First-principles data

Q: What does HSE give for In on As's site near the interface of HfO2 on In-terminated InAs(001) (8.2 Å into the InAs from interface 1, the upper cation-terminated (001) face of InAs against HfO2, at a site bonded to 4 In) (remark: one site in one model; one charge is only metastable; includes a wider rearrangement of the stack; not converged with the cell's size; this method missed its lab check)?
A: The Fermi level position above the InAs VBM where the stable charge state changes between +3 and +2 is -0.26 eV, the (+3/+2) charge transition level below the CBM of InAs is 0.51 eV, the +3/+2 CTL referenced to the VBM of amorphous HfO2 is 2.30 eV and the E_CBM(a-HfO2) − ε(+3/+2) is 3.26 eV.